When ScAs on GaP(001) is calculated with r²SCAN with HSE06 band edges (remark: this method failed a lab check: a barrier's change between two contacts on one III–V crystal; this method failed a lab check: a barrier's change between two nitrides or other such compounds on Si or Ge), the Schottky barrier Φ_n is 1.07 eV and the Schottky barrier Φ_p is 1.16 eV.
We ran r²SCAN+rVV10 with HSE06 band edges on Fm-3m VN(100) on F-43m CuBr(100) (remark: this method failed a lab check: a barrier's change between two metals on one substrate) and found that its Schottky barrier Φ_n is 1.10 eV and its Schottky barrier Φ_p is 1.08 eV.
We ran r²SCAN+rVV10 on rhombohedral LaAlO₃ (10-14) on an α-SrTa₂O₆ (100) substrate and found that its separation work is 2.99 J/m2, its shortest interfacial contact distance is 1.96 Å and its interface dipole barrier is 0.12 eV.
We ran r²SCAN+rVV10 on cubic LaAlO₃ (110) on a tetragonal Cu₂CdSnS₄ (001) substrate and found that its separation work is 0.62 J/m2, its shortest interfacial contact distance is 2.02 Å and its interface dipole barrier is -0.80 eV.
We ran HSE06 + SOC on the Hg₀.₅Cd₀.₅S/MgS₀.₁₂₅Se₀.₈₇₅ heterojunction, pseudomorphic on InP(001) and found that its conduction band step from the first layer to the second layer is 1.819 eV, its valence band step from the second layer to the first layer is 0.595 eV, its calculated E_g(first layer) is 1.161 eV and its calculated E_g(second layer) is 3.575 eV.
When a trigonal ZrTe₂ (0001)/orthorhombic PbCl₂ (101) stack is calculated with r²SCAN+rVV10 with HSE06 band edges (remark: this method failed a lab check: a barrier's change between two metals on one substrate), the Schottky barrier Φ_p is 2.57 eV.
When orthorhombic Ca₂Si (100) on a rhombohedral SnSb₂Te₄ (0001) substrate is calculated with r²SCAN+rVV10, the separation work is 0.99 J/m2, the shortest interfacial contact distance is 2.53 Å and the interface dipole barrier is -1.72 eV.
We ran r²SCAN+rVV10 with HSE06 band edges on mullite-type Bi₂Al₄O₉ (010) on a hexagonal WS₂ (0001) substrate and found that its valence band step from the substrate to the film is -1.00 eV and its conduction band step from the substrate to the film is 1.36 eV.
We ran dielectric-dependent PBE0 on a-LaYO₃/4H-SiC (remark: a learned potential made the glass) and found that its calculated energy gap of the insulator is 5.386 eV.
We ran r²SCAN+rVV10 on I4/mmm In(110) on R3m InSe(0001) (remark: this method failed a lab check: work of separation) and found that its separation work is 0.31 J/m2.
We ran r²SCAN on OsRu deposited on a-HfSiO₄ (remark: a learned potential made the glass; this method failed a lab check: effective work function on HfO₂) and found that its effective workfunction Φ_eff is 4.661 eV.
When the Fe (110)/LiGaO₂ (010) (β-NaFeO2 structure) interface is calculated with r²SCAN+rVV10 with HSE06 band edges, the Schottky barrier Φ_n is 1.20 eV.